The (110) surface plane of AgAl intermetallic (P4/mmm) (t_film = 10.1 Å) was studied in HSE, where its vacuum work function equals 4.32 eV.

Within BLYP, Sb substituting for Ge in iridium germanide IrGe2 (Fm-3m) (substitution level 1/16) (remark: doubtful: it includes the strain energy of another functional's geometry) is found to have a substitution energy of 0.38 eV.